DFT results

Crystal & System & Theory & Remark & Result \\
\hline
amorphous In-Ga-Zn oxide (In:Ga:Zn = 2:3:1) & In atom (bonded to 6 O at 2.04 to 2.40 Å), defect-free, quenched sample 3 & DFT-r2SCAN & such values missed their lab check, which had only other elements; a learned potential made the glass & ¹¹⁵In quadrupolar coupling constant C_Q 231 MHz; η (EFG) 0.79 \\
amorphous In-Zn oxide (In:Zn = 5:1) & In atom (bonded to 6 O; 3.99 Å from the defect) at an O vacancy holding one H (charge -1; as H on metal; the missing O was bonded to 3 In; nearest metals In at 1.9 Å, In at 2.0 Å, In at 3.4 Å, In at 3.5 Å and Zn at 3.5 Å) & DFT-r2SCAN & such values missed their lab check, which had only other elements; a learned potential made the glass; it may ionize in a larger cell; metals trap two of the electrons, and in HSE06 such forms are almost never as stable as charge +1 & ¹¹⁵In quadrupolar coupling constant C_Q 193 MHz; η (EFG) 0.65 \\
amorphous indium gallium zinc oxide with an atomic ratio of In:Ga:Zn = 3:2:1 & In atom (bonded to 6 O; 3.78 Å from the defect) at an O vacancy with one H 2.3 Å away (charge -1; as H on metal; the missing O was bonded to 2 In and 2 Ga; the metals nearest to the vacant site are In at 1.8 Å, Ga at 2.2 Å, In at 2.4 Å, Ga at 2.4 Å and In at 2.8 Å) & LAK on r2SCAN geometries & such values missed their lab check, which had only other elements; a learned potential made the glass; metals trap two of the electrons, and in HSE06 such forms are almost never as stable as charge +1 & ¹¹⁵In quadrupolar coupling constant C_Q 263 MHz \\
amorphous In-Ga-Zn oxide (In:Ga:Zn = 3:1:1) & In atom (neighbours O at 2.04, 2.08, 2.15, 2.32 and 2.37 Å; nearest metal Zn at 3.09 Å; 2.16 Å from the defect) at an O vacancy (charge +2; the missing O was bonded to 4 In; nearest metals In at 2.2 Å, In at 2.4 Å, In at 2.5 Å, In at 2.8 Å and Zn at 3.3 Å) & LAK on r2SCAN geometries & such values missed their lab check, which had only other elements; a learned potential made the glass; includes a lasting rearrangement of the glass & ¹¹⁵In quadrupolar coupling constant C_Q -309 MHz; η (EFG) 0.64 \\
amorphous In-Zn-O with In:Zn = 1:2 & In atom (neighbours O at 2.04, 2.09, 2.09, 2.21 and 2.26 Å; nearest metal Zn at 2.94 Å; 2.78 Å from the defect) at interstitial H (charge +1; as a hydroxyl; nearest metals Zn at 2.3 Å, Zn at 2.4 Å, Zn at 2.5 Å, In at 2.6 Å and Zn at 2.7 Å) & LAK on r2SCAN geometries & such values missed their lab check, which had only other elements; a learned potential made the glass; includes a lasting rearrangement of the glass; the sign means little, as η is near 1 & ¹¹⁵In quadrupolar coupling constant C_Q 231 MHz; η (EFG) 0.99 \\
amorphous indium gallium zinc oxide with an atomic ratio of In:Ga:Zn = 1:2:1 & In atom (bonded to 5 O; to 6 O without the defect; 2.20 Å from the defect) at an O vacancy holding two H (charge +2; as one H on metal and a hydroxyl; the missing O was bonded to 2 In, 1 Ga and 1 Zn; nearest metals Zn at 2.0 Å, In at 2.2 Å, In at 2.3 Å, Ga at 2.5 Å and In at 3.4 Å) & DFT-r2SCAN & such values missed their lab check, which had only other elements; a learned potential made the glass & ¹¹⁵In quadrupolar coupling constant C_Q 220 MHz; η (EFG) 0.83 \\
amorphous In-Zn-O with In:Zn = 2:1 & In atom (bonded to 5 O; 2.78 Å from the defect) at interstitial H (charge +1; as a hydroxyl; nearest metals Zn at 2.3 Å, In at 2.6 Å, In at 2.7 Å, In at 2.7 Å and In at 2.8 Å) & LAK on r2SCAN geometries & such values missed their lab check, which had only other elements; a learned potential made the glass; the structure isn't a minimum in HSE06 & ¹¹⁵In quadrupolar coupling constant C_Q 280 MHz \\
amorphous In-Ga-O with In:Ga = 2:1 & In atom (bonded to 5 O at 2.06 to 2.27 Å), melt-quench model no. 5, without defects & DFT-r2SCAN & such values missed their lab check, which had only other elements; a learned potential made the glass & ¹¹⁵In quadrupolar coupling constant C_Q 117 MHz; η (EFG) 0.85 \\
amorphous In-Ga-O with In:Ga = 3:1 & In atom (bonded to 5 O; 2.55 Å from the defect) at interstitial H (charge -1; as a hydroxyl; nearest metals Ga at 2.4 Å, In at 2.4 Å, In at 2.5 Å, In at 2.7 Å and In at 3.5 Å) & HSE06 on r2SCAN geometries & such values missed their lab check, which had only other elements; a learned potential made the glass; metals trap two of the electrons, and in HSE06 such forms are almost never as stable as charge +1; includes a lasting rearrangement of the glass & ¹¹⁵In quadrupolar coupling constant C_Q -137 MHz \\
amorphous indium gallium zinc oxide with an atomic ratio of In:Ga:Zn = 4:1:1 & In atom (bonded to 6 O at 2.09 to 2.26 Å), melt-quench model no. 7, without defects & HSE06 on r2SCAN geometries & such values missed their lab check, which had only other elements; a learned potential made the glass & ¹¹⁵In quadrupolar coupling constant C_Q 147 MHz \\
amorphous In-Ga-O with In:Ga = 1:1 & In atom (bonded to 5 O; 2.95 Å from the defect) at an O vacancy holding two H (charge +2; as one H on metal and a hydroxyl; the missing O was bonded to 2 In and 1 Ga; nearest metals Ga at 1.8 Å, In at 2.3 Å, In at 2.9 Å, In at 3.7 Å and Ga at 3.7 Å) & LAK on r2SCAN geometries & such values missed their lab check, which had only other elements; a learned potential made the glass & ¹¹⁵In quadrupolar coupling constant C_Q 376 MHz \\
amorphous indium gallium zinc oxide with an atomic ratio of In:Ga:Zn = 2:1:2 & In atom (with a share of the trapped electrons; neighbours O at 2.16, 2.25, 2.28 and 2.31 Å; nearest metal Zn at 3.08 Å; 3.91 Å from the defect) at interstitial H (charge -1; as a hydroxyl; nearest metals In at 2.6 Å, In at 2.7 Å, Ga at 2.7 Å, In at 2.8 Å and In at 3.0 Å) & LAK on r2SCAN geometries & such values missed their lab check, which had only other elements; a learned potential made the glass; it may ionize in a larger cell; metals trap two of the electrons, and in HSE06 such forms are almost never as stable as charge +1; includes a lasting rearrangement of the glass & ¹¹⁵In quadrupolar coupling constant C_Q 197 MHz; η (EFG) 0.58 \\